LiBiS2 in Cmme, no. 67
functional: r2SCAN+rVV10
magnetic moment: 0.00 μ_B/atom

Cs2Y2S3 in R-3m
functional: r2SCAN+rVV10
magnetic moment: 0.00 μ_B/atom